Q: What does PBEsol give for LaSb2 (space group Cmce) (-1.2% biaxial strain in the (001) plane)?
A: The largest Sb–ligand distance in the first coordination shell is 3.479 Å and the strain perpendicular to the (001) plane is 1.577 %.